formula & space group & method & result \\
\hline
In$_{4}$AsSb$_{3}$ & R3m, No. 160 & r2SCAN & ΔH$_{f}$ -0.3 eV atom⁻¹ \\
Ba$_{2}$AsTaO$_{6}$ & Fm-3m, No. 225 & r2SCAN & ΔH$_{f}$ -2.7 eV atom⁻¹ \\
PbFeRuZr & F-43m, No. 216 & HSE06 & cell volume per atom 16 Å^3/atom \\
InGaAl2Sb4 & Cm & HSE06 & ΔH$_{f}$ -0.3 eV atom⁻¹ \\